Calculations on a metal with a share of the trapped electrons at an O vacancy holding one H (charge -1; with two electrons trapped on metals) in amorphous InGaZnO4 with a low mass density of 4.75 g cm⁻³ with r2SCAN meta-GGA (remark: such values missed their lab check, which had only other elements; a learned potential made the glass; some sites may ionize in a larger cell; some sites aren't minima in HSE06; some sites include a lasting rearrangement of the glass; most sites are probably less stable than at charge +1) yield a mean absolute ¹¹⁵In NQCC (C_Q) for the 11 sites with 4 O in the first coordination shell of 228 MHz.